{"compound": "a-SiO2 (4.1 OH nm⁻²) with adsorbed Mo(CO)5 formed from Mo(CO)6 by release of CO", "system": "reaction Mo(CO)5* + H2 → Mo(CO)5(H2) (which leaves the surface), slab cell with a surface area of 1.45 nm²", "method": "r2SCAN+rVV10", "remark": "one patch of a glass that a learned potential made; the slab has a lower form", "transition-state Bader charge of the reacting O atom [e]": -1.50, "transition-state Bader charge of the reacting Mo atom [e]": 1.43}
{"compound": "unpassivated monoclinic HfO2(-111) surface", "system": "reaction MoF6 → MoF5* + F* (dissociative adsorption), lateral cell area of 1.31 nm²", "method": "r2SCAN+rVV10", "remark": "the saddle covers only a later part of the step", "transition-state Bader charge of the reacting O atom [e]": -1.33, "transition-state Bader charge of the reacting Hf atom [e]": 2.74, "transition-state Bader charge of the reacting Mo atom [e]": 3.00, "transition-state Bader charge of the reacting F atom [e]": -0.77}
{"compound": "amorphous Al2O3 with 7.2 OH per nm²", "system": "reaction C5H15N2Si* + H* → CH4 + C4H12N2Si* at a full inhibitor layer of tris(dimethylamino)(methyl)silane (bound by SiMe(NMe2)3 + H* → SiC5H15N2* + C2H7N; 1.8 per nm²), 1.11 nm² cell", "method": "r2SCAN+rVV10", "remark": "one patch of a glass that a learned potential made; the slab has a lower form", "transition-state Bader charge of the reacting O atom [e]": -1.62, "transition-state Bader charge of the reacting H atom [e]": 0.36, "transition-state Bader charge of the reacting Si atom [e]": 3.17, "transition-state Bader charge of the reacting C atom [e]": -0.63}